{"compound": "GaPd2Ca2", "space_group": "C2/c", "method": "r2SCAN", "ΔE_f [eV per atom]": -0.8}
{"compound": "alpha2-AlTi3", "method": "r2SCAN", "net magnetization [μB per atom]": 0.0}
{"compound": "Sn2NaCl5", "space_group": "I4/mcm", "method": "r2SCAN+rVV10", "density [g cm⁻³]": 3.57, "ΔE vs. competing phases [meV atom⁻¹]": 51, "E_coh per atom [eV per atom]": 3.23}
{"compound": "InTlCu", "space_group": "F-43m", "method": "PBEsol", "electron-phonon-coupling-weighted log-average phonon energy [meV]": 8.9, "intrinsic London penetration depth [nm]": 28, "ξ_0 (clean limit) [nm]": 7326, "λ⟨ω²⟩ [meV²]": 48}